| Compound | Symmetry | Case | Method | Remark | γ_surf [J m⁻²] |
|---|---|---|---|---|---|
| Zn2SeS | P-4m2 | (112) surface | r2SCAN+rVV10 | - | 0.6 |
| LuAgSe2 | Pnma | (011) surface | r²SCAN | - | 0.5 |
| ScNbN | P4/nmm | (001) surface | r²SCAN | - | 1.6 |
| Cs2AgVS4 | Fddd | (013) surface | r2SCAN+rVV10 | perhaps lowered by a distortion | 0.2 |
| ScWN | P4/nmm | (110) surface | r²SCAN | - | 2.1 |
| TaWSi4 | P4/mmm | (211) surface | r²SCAN | - | 2.4 |
| Lu2Th(CN2)5 | Pmmm | (031) surface | r²SCAN | - | 0.7 |
| Hf3Ge | P42/n | (210) surface | r²SCAN | - | 2.0 |
| Li2PrBO4 | I-42m | (101) surface | r²SCAN | - | 1.0 |
| Ti13Se8S18 | P-3m1 | (0001) surface | r2SCAN+rVV10 | - | 0.2 |
| Sc4N3Br | P6_3/mmc | (0001) surface | r²SCAN | - | 0.3 |
| LaBiMgTiO6 | R3 | (01-15) surface | r²SCAN | - | 1.2 |